Computed values

Formula  Symmetry  Method  Result
PdSiSb  P21/c  r²SCAN  cell volume per atom 19.6 A^3/atom
orthorhombic In₂TiO₅  No. 62  r²SCAN shifted to the HSE06 gap  RI at 589 nm (along a) 2.16; index of refraction along b at a wavelength of 589 nm 2.27; refractive index along the c axis at 589 nm 2.17